1. amorphous In-Ga-Zn-O (In:Ga:Zn = 1:1:4), In atom (bonded to 6 O; 2.91 Å from the defect) at interstitial H (charge +1; as a hydroxyl; nearest metals Zn at 2.4 Å, Zn at 2.4 Å, Zn at 2.4 Å, Zn at 2.6 Å and In at 2.7 Å): r2SCAN (remark: not checked against measurements; a learned potential made the glass; includes a lasting rearrangement of the glass; without the cell's charged background, about 0.2 eV higher per unit of positive charge; with the core hole its sign may differ) In 1s binding energy shift in the initial-state approximation, relative to the In mean in the pristine film -0.13 eV, ΔE_B(In 1s, initial state) with respect to the same site in the defect-free cell 0.07 eV
2. clean Ta(110) surface after uptake of 6.5 O atoms/nm², reaction H2O(g) → O(surface) + H2(g), 0.92 nm² cell: r2SCAN+rVV10 (remark: this method missed its lab check) integral reaction energy at this coverage, averaged from zero coverage -2.83 eV
3. AlTi2N (P6_3/mmc), Cr at the Ti position: RPBE on r2SCAN geometries μ(Cr) 1.75 μ_B
4. (010) slab in vacuum with 10 cation layers cleaved from bulk θ-Al2O3 (space group C2/m), indexed on a 11.8 × 2.9 × 5.6 Å cell, with 6 H2O taken up on each face per 64 Å² cell: r2SCAN on r2SCAN+rVV10 geometries (remark: the same calculation in r2SCAN+rVV10 missed its lab check) surface energy σ (mean of both faces, relative to the crystal and free H2O at 0 K) -0.36 J m-2, ΔE per adsorbed H2O with respect to the clean film (negative when adsorption is favored) -1.511 eV
5. amorphous oxide of In and Ga in the atomic ratio 1:1, Ga atom (with a share of the trapped electrons; neighbours O at 1.89, 1.93 and 1.96 Å; nearest metal In at 2.77 Å; 1.69 Å from the defect) at an O vacancy with one H 3.2 Å away (charge -1; as H on metal; the missing O was bonded to 3 In and 1 Ga; the metals nearest to the vacant site are Ga at 1.7 Å, In at 1.8 Å, In at 2.5 Å, Ga at 3.6 Å and Ga at 3.7 Å): HSE06 ΔSCF on r2SCAN geometries (remark: not checked against measurements; a learned potential made the glass; metals trap two of the electrons, and in HSE06 such forms are almost never as stable as charge +1; without the cell's charged background, about 0.2 eV higher per unit of positive charge) Ga 2p chemical shift in binding energy, referenced to the average of all Ga sites in the defect-free film -0.48 eV
6. near-interface C_O in an a-HfO2/a-InGaZnO4 stack, 3.1 Å into the amorphous InGaZnO4 from interface 1: HISS (remark: one site in one model; a metastable level in HSE06; the glass itself may hold the carrier; includes a wider rearrangement of the stack; the same calculation in HSE06 missed its lab check) E_t − E_v (+1/0), a-InGaZnO4 2.84 eV, E_t − E_v (-1/-2), a-InGaZnO4 3.19 eV
7. α-cristobalite SiO2(101) with 4.9 single silanols per nm², band of the torsion of OH bonded to Mo (mixed with the bend of OH bonded to Mo; the higher in wavenumber of 2 such; one mode per cell) at the reacting site after the step O-MoCl3(OH)* + H2O → O-MoCl2(OH)2* + HCl (earlier: MoCl5 binds at O-H and loses Cl as HCl, then H2O replaces the grafted group's Cl with OH, releasing HCl), 1.6 nm² cell: PBEsol (remark: not checked against measurements; the product may have lower forms; less sure, as it couples to atoms that were held) infrared intensity I_⊥ (per cell, field perpendicular to the surface plane) 29 km/mol
8. amorphous oxide of In and Zn in the atomic ratio 5:1, In atom (with a share of the trapped electrons; neighbours O at 2.04, 2.09 and 2.11 Å; nearest metal In at 2.88 Å; 1.65 Å from the defect) at an O vacancy (charge 0; the missing O was bonded to 3 In; nearest metals In at 1.6 Å, In at 1.7 Å, In at 2.0 Å and In at 3.8 Å): r2SCAN (remark: a learned potential made the glass) sphere-projected s population difference for the same atom (defective minus defect-free) 0.11
9. (hexafluoroacetylacetonato)(1,5-cyclooctadiene) Cu H-loss step Cu(hfac)(cod)* → Cu(cyclo[CH2CH2CHCHCH2CHCHCH])(hfac)* + H* on Al-terminated θ-CuAl2(001) precovered with 3.8 C2H5 per nm², 1.83 nm² cell, cod: 1,5-cyclooctadiene, hfac: hexafluoroacetylacetonate: optB88-vdW//rev-vdW-DF2 (remark: the same calculation in rev-vdW-DF2 missed its lab check on clean surfaces' barriers; the surface itself rearranges; the layer rearranges into a higher form than its reference, and a lower one may exist) E_TS − E(gas-phase reactant) -1.38 eV
10. TaSi2 (P6_222), Ga impurity, rich limits set by the pure elements or spontaneous vacancies, ignoring other compounds: r2SCAN (remark: this method missed its lab check) equilibrium E_a for Si-vacancy-assisted diffusion from the ground-state site, Ta-rich 2.03 eV, equilibrium E_a for Si-vacancy-assisted diffusion from the ground-state site, Si-rich 2.72 eV
11. Si(100)-(2×1), with one OH and one H on each dimer, and every OH on the same side of the row, C atom (in a molecule with no bond to the surface; bonded to 2 H, N and C; one of 3 alike) of intact adsorbed NEt3, coverage 0.85 per nm²: r2SCAN+rVV10 (remark: the surface is metastable, as it has a lower form) d_min(C–H) 1.09 angstrom, C-H bond length (max) 1.10 angstrom, d_C-N 1.48 angstrom, r(C-C) 1.52 angstrom, vertical position with respect to the top non-H surface atom prior to adsorption 2.5 angstrom
12. antipolar o-Hf0.5Zr0.5O2 (Pbca) with 12.5% Al cation substitution compensated by 3.12% vacancies on the O sublattice, clamped to the polar phase's (001) plane at +2% biaxial strain, in its own lowest orientation, one quasi-random Hf14Zr14Al4O62 cell: r2SCAN+rVV10 average effective coordination number of O 3.2, mean bond distance of O to its bonded neighbours 2.108 angstrom
13. (Ba, Ta)-codoped t-HfO2 (P42/nmc) with dopants on 6.25% and 12.5% of cation sites, respectively, stress-free, one quasi-random Hf26Ta4Ba2O64 cell: PBEsol (remark: the same calculation in r2SCAN+rVV10 missed its lab check; the tetragonal cell is distorted, and is tetragonal only on average) relative energy (polar Pca2_1 phase = 0) 18.0 meV per formula unit
14. six-coordinate site of α-AlF3(01-12), reaction Al* + F* + Hacnac(g) → Al(acnac)* + HF(g) (acnac = 4-iminopent-2-en-2-olate) at a top Al atom (originally bonded to 6 F), 1.92 nm² cell: ωB97M-V//r2SCAN+rVV10 (remark: not checked against measurements) reaction energy of ligand uptake -1.10 eV
15. gaseous Co(PF3)2, name: bis(trifluorophosphine)cobalt: G0W0@ωB97X-D3(BJ)//ωB97X-D3(BJ) (remark: not checked against measurements) binding energy of occupied level 1, counted from the highest, with levels of like energy grouped 7.1 eV, binding energy of occupied level 2, counted from the highest, with levels of like energy grouped 7.6 eV, binding energy of occupied level 3, counted from the highest, with levels of like energy grouped 8.0 eV, binding energy of occupied level 4, counted from the highest, with levels of like energy grouped 8.0 eV, binding energy of occupied level 5, counted from the highest, with levels of like energy grouped 8.1 eV, binding energy of occupied level 6, counted from the highest, with levels of like energy grouped 8.4 eV
16. hexagonal La2O3 (P-3m1), Co at the La position, charge +1, spin 5/2, about C3v symmetry, nucleus: La with 7 O at 2.36 to 2.67 Å, 3.99 Å from the atom with the most spin, mean of 6 alike: DD-PBE0 on HSE06 geometries (remark: hardly checked against measurements for such a metal; the isotropic part lacks core polarization) ¹³⁹La Fermi contact hyperfine coupling 3.17 MHz, ¹³⁹La dipolar hyperfine term A_dip (A∥ = A_iso + 2A_dip) 0.90 MHz
17. amorphous SiOₓ with x = 1.5 (modelled as Si44O66), reaction Si-O + HCl → Si-Cl + H-O of one molecule with one Si-O bond, at one 1.63 Å bond picked as typical, with the attacked Si bonded to 3 O and 1 Si, and the leaving O to 2 Si at an angle of 146° to the bond: PBE0-D3(BJ) on r2SCAN+rVV10 geometries (remark: not checked against measurements; the glass is a bond-switching model) pre-reaction complex (PRC) formation energy from the free gas molecule and the empty glass host 0.19 eV
18. elementary step BH3* → BH2* + H* on I-covered Mo(110) with 6.2 preadsorbed I atoms per nm², 1.12 nm² cell: rev-vdW-DF2 (remark: not checked against measurements) reaction energy with each species adsorbed separately -0.36 eV
19. ZnS:Cd (41.7 cat%), layered hexagonal structure with the layers fixed flat, stress-free, one quasi-random Zn28Cd20S48 cell: HSE06 on r2SCAN+rVV10 geometries (remark: not checked against measurements) energy relative to the wurtzite phase 279.2 meV per formula unit
20. interstitial H in amorphous In2O3 (in cells of 150 atoms), charge +1, as a hydroxyl whose O is bonded to In at 2.12 Å, In at 2.16 Å, In at 2.41 Å, with the next O 1.5 Å from H: r2SCAN (remark: a learned potential made the glass; this method's wavenumbers just missed their lab check) harmonic O–H bond-stretching wavenumber 2666 cm-1, d_O-H 1.016 angstrom, net atomic charge of H from Bader analysis 0.63 e
21. stibnite Sb2S3 (Pnma), interstitial H atom: r2SCAN+rVV10 with HSE06 band edges (remark: a lower state may be missing) (−/+) transition level above the valence band 1.28 eV, (−/+) transition level below the conduction band 0.55 eV
22. two adjacent substitutional C atoms on Se sites within the same Se layer of suspended single-layer 2H-WSe2: HSE06 (remark: a lower bound, as the guest's own compounds aren't counted; not checked against measurements) formation energy in the neutral charge state in the W-rich limit, with C referenced to graphite 4.65 eV, formation energy in the neutral charge state in the Se-rich limit, with C referenced to graphite 6.59 eV
23. Al3GaP4 (P-43m), interstitial Mg atom, an ordered alloy, in the growth that favours it most, with chemical potentials relative to the elements of -0.67 eV for Mg: r2SCAN with HSE06 band edges (remark: a lower state may be missing; not checked against measurements) formation energy (charge +2, Fermi level at VBM) -0.45 eV, formation energy (charge +1, Fermi level at VBM) 1.60 eV, formation energy (charge 0, Fermi level at VBM) 3.19 eV, formation energy (E_F = E_g/2) 1.85 eV
24. amorphous SiOₓ with x = 1.75 (modelled as Si40O70), reaction Si-Si + HCl → Si-Cl + H-Si of one molecule with one Si-Si bond, at one 2.34 Å bond picked as typical, with the attacked Si bonded to 3 O and 1 Si, and the leaving Si to 3 O and 1 Si at angles of 102°, 115° and 120° to the bond, with the molecule beside it, before it reacts: r2SCAN+rVV10 (remark: the glass is a bond-switching model) d(Si_attacked–Si_leaving) 2.34 angstrom, Si–Cl distance (attacked atom to the molecule's Cl) 6.54 angstrom, distance between the Cl of the molecule and the transferred H 1.28 angstrom, interatomic distance between the departing Si and the migrating H 6.86 angstrom